Computed values

crystal  space group  system  method  result
(110)-oriented Mg1 Sc1 Y2 surface  P4/mmm, no. 123  5.0 Å thick  LDA  density of states N(E) averaged over approximately EF ± 0.2 eV 2.104 states/eV per atom
TlSe-type In0.5Ga0.5Te  I4/mcm, no. 140  lead replacing indium, substituted fraction x = 1/8  HSE06  substitutional energy 0.39 eV